First-principles data

Compound; Space group; Method; K 3p orbital occupancy per atom; Barycentre of the filled part of the K 3p band referenced to the valence band edge Ev [eV]; Mn 3d orbital occupancy per atom; Barycentre of the filled part of the Mn 3d band referenced to the valence band edge Ev [eV]; Br 4p orbital occupancy per atom; Barycentre of the filled part of the Br 4p band referenced to the valence band edge Ev [eV]
MnK2Br4Cl2; #12; r2SCAN+U+rVV10; 6.0; -12.15; 5.1; -4.14; 5.4; -1.65